Computed values

Rb<sub>2</sub>LiIrI<sub>4</sub>Br<sub>2</sub> (C2/m)
functional: r2SCAN+SOC
formation enthalpy: -1.25 eV/atom

intermetallic TiRuNiAl (F-43m)
functional: LDA
formation enthalpy: -0.69 eV/atom

BaHgGa2Al (I-4m2)
functional: PBEsol
formation enthalpy: -0.43 eV/atom

intermetallic ZrPd<sub>2</sub>Mg (P6<sub>3</sub>/mmc)
functional: optB86b-vdW
formation enthalpy: -0.65 eV/atom